## monoclinic Li₂LaLuTe₄ [P2/m, No. 10]
AM05 results
harmonic average of the effective mass of holes over crystal directions: 0.472 m₀

## trigonal BaCa₂Br₆ [P3̄1m, No. 162]
TPSS results
harmonic average of the effective mass of holes over crystal directions: 2.772 m₀

## GaAl3P3Sb [R3m]
DFT (LDA) results
harmonic average of the effective mass of holes over crystal directions: 0.256 m₀

## NaHgInBr6 [P312]
TASK results
remark: doubtful
harmonic average of the effective mass of holes over crystal directions: 1.879 m₀

## Ca2AuP [R3m]
optB88-vdW results
remark: doubtful: the gap is so narrow that the bands may be inverted
harmonic average of the effective mass of holes over crystal directions: 1.156 m₀

## triclinic Zn₅CdS₂Se₄ [P1, No. 1]
DFT-PBEsol results
harmonic average of the effective mass of holes over crystal directions: 0.253 m₀
G_H: 27.35 GPa
Hill Young's modulus E_H: 72.14 GPa
ν_H: 0.319
polycrystalline longitudinal sound velocity: 4.482 km s⁻¹

## MgHgS2 [R3m]
GLLB-SC results
harmonic average of the effective mass of holes over crystal directions: 0.409 m₀

## Mg4ZnCdO6 [C2/m]
DFT-r2SCAN results
remark: doubtful
harmonic average of the effective mass of holes over crystal directions: 1.455 m₀

## monoclinic ZnTa₂O₆ [C2/m, No. 12]
DFT-r2SCAN results
remark: doubtful
harmonic average of the effective mass of holes over crystal directions: 1.886 m₀

## rhombohedral Pb₄SnSSe₄ [R3m, No. 160]
BEEF-vdW results
harmonic average of the effective mass of holes over crystal directions: 0.149 m₀

## orthorhombic K₂TiO₃ [Imm2, No. 44]
DFT-PBEsol results
harmonic average of the effective mass of holes over crystal directions: 2.554 m₀
G_H: 29.36 GPa
Hill Young's modulus E_H: 75.94 GPa
ν_H: 0.293
polycrystalline longitudinal sound velocity: 5.657 km s⁻¹

## half-Heusler ZrIrSb
TASK results
harmonic average of the effective mass of holes over crystal directions: 0.308 m₀

## monoclinic H₂Pb₂SOI₂ [Cm, No. 8]
DFT-r2SCAN results
harmonic average of the effective mass of holes over crystal directions: 1.056 m₀

## Rb4PdPtSe4 [C2/m]
DFT-PBEsol results
remark: doubtful
harmonic average of the effective mass of holes over crystal directions: 1.311 m₀

## rhombohedral RaSrSe₂ [R3̄m, No. 166]
r2SCAN+SOC results
harmonic average of the effective mass of holes over crystal directions: 0.465 m₀

## tetragonal MgScNS [P4/mmm, No. 123]
DFT-r2SCAN results
harmonic average of the effective mass of holes over crystal directions: 0.365 m₀

## monoclinic ordered CdPbSe₀.₅S₁.₅ [C2, No. 5]
DFT-r2SCAN results
harmonic average of the effective mass of holes over crystal directions: 0.372 m₀

## trigonal Zn₆Se₅S [P31m, No. 157]
MS2 results
harmonic average of the effective mass of holes over crystal directions: 0.344 m₀

## monoclinic Pt₃TeO₂Se₃ [Cm, No. 8]
r2SCAN+rVV10 results
harmonic average of the effective mass of holes over crystal directions: 0.602 m₀
maximum phonon frequency at Γ (simulation cell): 492.4 1/cm

## monoclinic GeIBr₂ [C2/m, No. 12]
MS1 results
harmonic average of the effective mass of holes over crystal directions: 2.226 m₀

## cubic K₂YO₆I [Fm3̄m, No. 225]
DFT (LDA) results
remark: doubtful
harmonic average of the effective mass of holes over crystal directions: 1.673 m₀

## rhombohedral Ca₂Zn₃SSe₄ [R3m, No. 160]
OFR2 results
harmonic average of the effective mass of holes over crystal directions: 0.480 m₀

## tetragonal Mg₂CuAlSe₄ [I4̄2m, No. 121]
DFT-r2SCAN results
harmonic average of the effective mass of holes over crystal directions: 0.966 m₀

## trigonal Sn₃SSe₅ [P3m1, No. 156]
rev-vdW-DF2 results
harmonic average of the effective mass of holes over crystal directions: 0.541 m₀
G_H: 18.08 GPa
Hill Young's modulus E_H: 45.85 GPa
C11: 97.92 GPa
C12: 27.48 GPa

## monoclinic Zn₂HgSbI₃ [Pm, No. 6]
DFT-PBEsol results
remark: doubtful: the gap is so narrow that the bands may be inverted
harmonic average of the effective mass of holes over crystal directions: 0.109 m₀

## LaAlCl6 [Fm-3m]
AM05 results
remark: doubtful
harmonic average of the effective mass of holes over crystal directions: 1.855 m₀

## orthorhombic MgPb₂SSe₂ [Cmc2₁, No. 36]
SCAN results
remark: doubtful
harmonic average of the effective mass of holes over crystal directions: 0.307 m₀

## Ba2BN2H [R-3m]
HLE17 results
harmonic average of the effective mass of holes over crystal directions: 2.104 m₀

## orthorhombic GaAlBAs₃ [C222₁, No. 20]
DFT-r2SCAN results
harmonic average of the effective mass of holes over crystal directions: 0.226 m₀

## rhombohedral ordered Mg₀.₂₅Cd₀.₅Zn₀.₂₅Te [R3m, No. 160]
DFT-PBEsol results
harmonic average of the effective mass of holes over crystal directions: 0.200 m₀
G_H: 14.72 GPa
Hill Young's modulus E_H: 39.47 GPa
C11: 64.13 GPa
C12: 30.71 GPa

## monoclinic YSc₂AlInN₅ [Cm, No. 8]
DFT-r2SCAN results
harmonic average of the effective mass of holes over crystal directions: 0.710 m₀
maximum phonon frequency at Γ (simulation cell): 657.7 1/cm

## tetragonal Al₂CTe [I4̄2d, No. 122]
DFT-PBEsol results
harmonic average of the effective mass of holes over crystal directions: 0.408 m₀
G_H: 52.39 GPa
Hill Young's modulus E_H: 132.6 GPa
C11: 152.3 GPa
C12: 55.29 GPa